Cu at the Σ5 (001) twist grain boundary in fcc Al, substituting for Al, 2.51 solute atoms per nm²
functional: DFT (r2SCAN)
remark: the solute changed the boundary's structure
minimum Cu-Al distance: 2.51 Å
Δδn (normal expansion, relative to clean GB): -0.05 Å